Crystal & Space group & Case & Method & Remark & Result \\
\hline
ordered LaCuGe$_{0.5}$Sn$_{0.5}$ & P3m1 & on the lattice of Y2Cu2GeSn & SCAN & - & electronic density of states near the Fermi level (within about 0.2 eV) 0.163 states/eV per atom \\
SrMo$_2$Si$_2$C & P4/mmm & - & HSE & - & electronic density of states near the Fermi level (within about 0.2 eV) 0.267 states/eV per atom; VRH shear modulus G 112.9 GPa; VRH Young's modulus 272.8 GPa; elastic modulus C$_{11}$ 384.9 GPa; elastic modulus C$_{12}$ 79.87 GPa; elastic modulus C$_{13}$ 68.00 GPa \\
AlNb$_2$C$_2$ & Immm & - & MS1 & - & electronic density of states near the Fermi level (within about 0.2 eV) 0.413 states/eV per atom \\
TiIr5P & P4/mmm & - & HISS & - & electronic density of states near the Fermi level (within about 0.2 eV) 0.323 states/eV per atom \\
Ba$_2$AuCu & Amm2 & - & HSE & - & electronic density of states near the Fermi level (within about 0.2 eV) 0.627 states/eV per atom; mean Fermi speed 4.700 10⁵ m/s \\
cesium hexabromotungstate(V) & R$\bar{3}$m & - & r²SCAN & - & electronic density of states near the Fermi level (within about 0.2 eV) 1.309 states/eV per atom \\
SrMgAu2Zn2 & P-3m1 & - & LDA & - & electronic density of states near the Fermi level (within about 0.2 eV) 0.404 states/eV per atom \\
Ga$_3$SbTe$_2$ & P$\bar{3}$m1 & - & LDA & - & electronic density of states near the Fermi level (within about 0.2 eV) 0.362 states/eV per atom \\
niobium(II) sulfide & P$\bar{6}$m2 & +1% biaxial strain in the (10-10) plane & MS-B86bl & - & electronic density of states near the Fermi level (within about 0.2 eV) 0.626 states/eV per atom; mean Fermi speed 5.804 10⁵ m/s; strain-induced change in total energy 3.077 meV per atom; direction-averaged in-plane stress σ$_{ip}$ (positive for tension) 3.469 GPa \\
Rh$_4$Ni & Immm & - & HSE & - & electronic density of states near the Fermi level (within about 0.2 eV) 0.906 states/eV per atom; VRH shear modulus G 132.1 GPa; VRH Young's modulus 341.4 GPa; Poisson's ratio (Hill) 0.293; isotropic aggregate V$_P$ 6.116 km/s; transverse acoustic velocity v$_T$ in polycrystalline form 3.312 km/s \\
Cu$_2$Al$_5$ & C2/m & - & r²SCAN & - & electronic density of states near the Fermi level (within about 0.2 eV) 0.320 states/eV per atom \\
BaSr & Cmmm & - & LDA & - & electronic density of states near the Fermi level (within about 0.2 eV) 1.110 states/eV per atom; mean Fermi speed 3.379 10⁵ m/s \\
Ba$_2$IrCu & R3m & at 2 GPa & GGA-PBEsol & - & electronic density of states near the Fermi level (within about 0.2 eV) 0.396 states/eV per atom \\
SrCuSi & P4/nmm & - & MS-B86bl & - & electronic density of states near the Fermi level (within about 0.2 eV) 0.471 states/eV per atom \\
InGa$_3$TiSb$_5$ & R3m & - & WC & - & electronic density of states near the Fermi level (within about 0.2 eV) 0.406 states/eV per atom; degree of spin polarisation around E$_F$ 91.77 %; largest single-site spin moment (m$_{max}$) 1.041 μ_B \\
CaTiIr$_2$ & P4/mmm & - & MS2 & - & electronic density of states near the Fermi level (within about 0.2 eV) 0.394 states/eV per atom \\
Rh3PtAl4 & P4/mmm & - & r²SCAN & - & electronic density of states near the Fermi level (within about 0.2 eV) 0.400 states/eV per atom \\
CuGeSbTe & R3m & +2.4% shear strain between [0001] and [11-20] & r²SCAN & - & electronic density of states near the Fermi level (within about 0.2 eV) 0.179 states/eV per atom; mean Fermi speed 4.948 10⁵ m/s; strain-induced change in total energy 1.199 meV per atom; stress in shear 0.585 GPa \\
FeGaPb & F$\bar{4}$3m & - & vdW-DF-cx & not the ground state & electronic density of states near the Fermi level (within about 0.2 eV) 0.980 states/eV per atom; mean Fermi speed 3.715 10⁵ m/s; degree of spin polarisation around E$_F$ -58.85 %; VRH shear modulus G 23.34 GPa; VRH Young's modulus 62.86 GPa; elastic modulus C$_{11}$ 111.8 GPa \\
Nb$_2$TiNi & P4mm & - & HSE & - & electronic density of states near the Fermi level (within about 0.2 eV) 0.564 states/eV per atom \\
Sc$_3$AlO & Pm$\bar{3}$m & - & LDA & - & electronic density of states near the Fermi level (within about 0.2 eV) 0.592 states/eV per atom; VRH shear modulus G 76.65 GPa; VRH Young's modulus 189.3 GPa; elastic modulus C$_{11}$ 220.3 GPa; elastic modulus C$_{12}$ 68.38 GPa; elastic modulus C$_{44}$ 77.10 GPa \\
NbTiCN & P-6m2 & on the lattice of NbMoCN & AM05 & - & electronic density of states near the Fermi level (within about 0.2 eV) 0.403 states/eV per atom \\
Li$_4$CuSi & P4/mmm & on the lattice of Au4CuSi & AM05 & - & electronic density of states near the Fermi level (within about 0.2 eV) 0.384 states/eV per atom \\
Y$_2$ZrN$_3$ & I4/mmm & - & HISS & - & electronic density of states near the Fermi level (within about 0.2 eV) 0.156 states/eV per atom \\
NbMoGe$_4$ & C2/m & - & HSE & - & electronic density of states near the Fermi level (within about 0.2 eV) 0.248 states/eV per atom \\
V2Ni & Fmmm & -1% biaxial strain in the (010) plane & r2SCAN-L & - & electronic density of states near the Fermi level (within about 0.2 eV) 1.041 states/eV per atom; mean Fermi speed 3.198 10⁵ m/s; strain-induced change in total energy 2.250 meV per atom; direction-averaged in-plane stress σ$_{ip}$ (positive for tension) -2.987 GPa \\
Ti2Ni & I4/mmm & on the lattice of Ti2Au & r²SCAN & - & electronic density of states near the Fermi level (within about 0.2 eV) 0.989 states/eV per atom; mean Fermi speed 2.912 10⁵ m/s; free-carrier plasma energy averaged over all directions 4.071 eV; basal-plane Drude plasma energy ħω_p 3.937 eV; intraband plasma frequency ω$_p$ (E ∥ c) 4.328 eV; directionally averaged resistivity–mean free path product 10.61 10⁻¹⁶ Ω m² \\
TaWSe$_3$Te & P3m1 & +1.5% biaxial strain in the (0001) plane & rev-vdW-DF2 & - & electronic density of states near the Fermi level (within about 0.2 eV) 0.514 states/eV per atom \\
vanadium diphosphide & C2/m & -0.8% uniaxial strain along [001] & GGA-PBEsol & - & electronic density of states near the Fermi level (within about 0.2 eV) 0.158 states/eV per atom; strain-induced change in total energy 0.856 meV per atom; σ (uniaxial, tension positive) -2.680 GPa \\
Hf$_2$InN & P6$_3$/mmc & - & GGA-PBEsol & - & electronic density of states near the Fermi level (within about 0.2 eV) 0.354 states/eV per atom; VRH shear modulus G 98.29 GPa; VRH Young's modulus 244.0 GPa; elastic modulus C$_{11}$ 291.4 GPa; elastic modulus C$_{12}$ 78.91 GPa; elastic modulus C$_{13}$ 104.8 GPa \\
SrGaP & P4/nmm & on the lattice of SrSnP & OFR2 & - & electronic density of states near the Fermi level (within about 0.2 eV) 0.194 states/eV per atom \\
Y2In & P63/mmc & +1.2% uniaxial strain along [1-100] & r2SCAN+SOC & - & electronic density of states near the Fermi level (within about 0.2 eV) 1.272 states/eV per atom; strain-induced change in total energy 0.557 meV per atom; σ (uniaxial, tension positive) 0.533 GPa \\